Computed values

LC-ωPBE-D3(BJ)/SMD//B3LYP-D4 with no outer waters predicts that the aqueous conversion of [Hf(C6H6NO6)(OH)(H2O)3] (dodecahedral, singlet, ligand bound by 1 amine N and 3 carboxyl O) to [Hf(C6H6NO6)(OH)(H2O)2] (capped octahedral, singlet, ligand bound by 1 amine N and 3 carboxyl O) (balanced by liquid water; ligand, in any protonation state: nitrilotriacetate) (remark: not checked against measurements) has a standard Gibbs energy change at 25 °C of -9.0 kJ/mol.
ωB97M-V/SMD//B3LYP-D4 with no outer waters predicts that the aqueous conversion of [Sr(C4H5O6)(H2O)7]⁺ (dodecahedral, singlet, ligand bound by 1 carboxyl O, protonated at alcohol O ×2 and carboxyl O) to [Sr(C4H5O6)(H2O)5]⁺ (dodecahedral, singlet, ligand bound by 2 alcohol OH and 1 carboxyl O, protonated at carboxyl O and coordinated alcohol O ×2) (balanced by liquid water; ligand, in any protonation state: L-tartrate) (remark: not checked against measurements) has a standard Gibbs energy change at 25 °C of 3.1 kJ/mol.